Calculated properties

compound; space group; case; expt.; theory; remark; calculated band-gap energy [eV]
orthorhombic Al2GaInSb2As2; P222, #16; 2 + 2 superlattice; -; HSE06; -; 0.00
trigonal GeIBr; P-3m1, #164; 2 + 2 superlattice; -; LDA; -; 1.97
orthorhombic Co2AlGaGe2 (cobalt aluminum gallium germanide); Pmc21, #26; 1 + 1 superlattice; -; r2SCAN; -; 0.00
tetragonal Ca2Cu2BiSb (calcium copper bismuth antimonide); P-4m2, #115; 2 + 2 superlattice; -; r2SCAN; -; 0.00
tetragonal MgMnSe2 (magnesium manganese selenide); P4/nmm, #129; 2 + 2 superlattice; -; HSE06; not the ground state; 1.35
hexagonal intermetallic TiMgGa; P63/mmc, #194; -; -; HSE06; -; 0.00
hexagonal Nb2SiC; P63/mmc, #194; -; -; BEEF-vdW; -; 0.00
In2SeS; Pmn21; 2 + 2 superlattice; -; r2SCAN; -; 1.51
nickel(IV) oxide; -; ultrathin sheet, two layers, parallel, O over Ni; -; PBEsol+DMFT; -; 1.32
IrIn2Sn2; P4/nbm; 2 + 2 superlattice; -; LDA; -; 0.00
trigonal gadolinium indate; P-3m1, #164; 2 + 2 superlattice; -; DSH; -; 3.47
tetragonal Ba2ScBiN6 (barium scandium bismuth nitride); P4/mmm, #123; 2 + 2 superlattice; -; HSE06; -; 0.00
rhombohedral SrCaO2 (strontium calcium oxide); R-3m, #166; 1 + 1 superlattice; -; PBEsol; -; 3.24
orthorhombic MgHgCd2Se4 (magnesium mercury cadmium selenide); P2221, #17; 2 + 2 superlattice; -; M08-SO; -; 2.93
Zn2InGaP2O2; Pm; 2 + 2 superlattice; -; PBEsol; -; 0.00
HfBiTe (hafnium bismuth telluride); -; ultrathin sheet, two layers, parallel, Te over Hf; -; HSE06+D3(BJ); -; 0.00
monoclinic BaSrMg2O8 (barium strontium magnesium oxide); C2, #5; 1 + 1 superlattice; -; DD-r2SCANH; -; 5.46
antiperovskite SnBa3O; -; -; -; r2SCANh; -; 0.20
trigonal intermetallic Ni2In3; P-3m1, #164; -; -; HISS; -; 0.00
tetragonal Eu2Ca2As2O; I4/mmm, #139; 1 + 1 superlattice; -; HSE06; doubtful; 0.80
tetragonal RbAgC2 (rubidium silver carbide); P42/mmc, #131; -; -; LDA; -; 2.73
monoclinic TaAsP; Cm, #8; -; -; HISS; -; 0.00
trigonal SrNa2SeS; P-3m1, #164; 4 + 4 superlattice; -; WC; -; 2.37
orthorhombic La2ZnCdSi2 (lanthanum zinc cadmium silicide); Imm2, #44; 1 + 1 superlattice; -; PBEsol; -; 0.00
cubic intermetallic VCr2; Fd-3m, #227; -; -; HSE06; -; 0.00
β-molybdenum digermanide; -; -; MoGe2 (phase not stated): band gap = 0 eV (metallic, no gap); HSE06; -; 0.00
monoclinic SnMg2SiN4; Cm, #8; 1 + 1 superlattice; -; PBEsol+D3(BJ); -; 1.37
orthorhombic IrSiP; Pmn21, #31; -; -; WC; -; 0.00
rhombohedral Al3Ni2CoPtRu; R3m, #160; 2 + 2 superlattice; -; r2SCAN; -; 0.00
rhombohedral HfTiFe3As2 (hafnium titanium iron arsenide); R3m, #160; 1 + 1 superlattice; -; DSH; -; 1.39
trigonal Ru3P2 (ruthenium phosphide); P-3m1, #164; -; -; HSE06; -; 0.00
tetragonal intermetallic MoCr5AlGa; P-4m2, #115; 2 + 2 superlattice; -; PBEsol; -; 0.00